{"compound": "orthorhombic Cu2GeSe3", "system": "Bi_Se (next to 3 Cu and 1 Ge), sublattice concentration 1/15", "method": "PBEsol", "remark": "doubtful: it relaxed to a cell whose proportions differ from the given one's by over 8%", "density of states within about 0.4 eV of the Fermi level [states/eV per atom]": 0.267}
{"compound": "GaAl5N5P", "space_group": "R3, rhombohedral", "system": "Ge_Al (site 1 of 3), sublattice concentration 1/10", "method": "PBEsol", "lattice constant a [Å]": 5.668, "lattice constant c [Å]": 15.72, "mean distance from the doped site to its 3 nearest neighbours [Å]": 2.055, "change in volume per atom [%]": 1.671}
{"compound": "Sc4FeTe", "space_group": "C2/c, monoclinic", "method": "optB88-vdW", "remark": "doubtful: it includes the strain energy of another functional's geometry", "formation energy [eV per atom]": -0.5}
{"compound": "Cr5BSi3", "space_group": "P63/mcm", "system": "Nb substituting for Cr (8-fold site), 1 in 20", "method": "BEEF-vdW", "remark": "doubtful: it includes the strain energy of another functional's geometry", "substitution energy [eV]": 0.7}